Within rev-vdW-DF2, orthorhombic SrCaZnAs₂ (space group Cmc2₁) ((100) biaxial strain, ε = +1.6%) is found to have a computed smallest direct gap of 0.527 eV.